Task: estimate the DFT-LDA result for fluorite titanium dioxide (space group Fm-3m, No. 225).
Answer: energy of formation -3.19 eV per atom
In the lab, TiO2 (phase not stated) shows a formation enthalpy of -939.7 kJ/mol (298.15 K).

Q: What does GGA-PBE give for PbGe2SiO8 (space group Cmm2) (remark: doubtful: it includes the strain energy of another functional's geometry)?
A: The energy of formation is -1.54 eV per atom.

Task: estimate the PBE+U result for EuCo6Si6 (space group Immm, No. 71).
Answer: energy of formation -0.44 eV per atom

Q: What does GGA-PBE give for ScRh6C2Se2 (space group Pm) (remark: doubtful: it includes the strain energy of another functional's geometry)?
A: The energy of formation is -0.14 eV per atom.

Q: What does GGA-PBE give for AlSi3 (space group P-6m2)?
A: The energy of formation is 0.38 eV per atom.

Task: estimate the vdW-DF-cx result for NbWSe4 (space group P-6m2, No. 187) (remark: doubtful: it includes the strain energy of another functional's geometry).
Answer: energy of formation -0.70 eV per atom

Q: What does MACE-MPA-0 (machine-learned potential) give for KLaHf2O6 (space group Pmm2, No. 25)?
A: The energy of formation is -3.45 eV per atom.

Task: estimate the MACE-MPA-0 (machine-learned potential) result for CoTe2 (space group P-3m1) (remark: doubtful: it includes the strain energy of another functional's geometry).
Answer: energy of formation -0.22 eV per atom
Measurements on CoTe2 (Pnnm) find a formation enthalpy of -19.5 kcal/mol (measured at 603-723 K, corrected to 298 K with estimated heat capacity change, emf cell).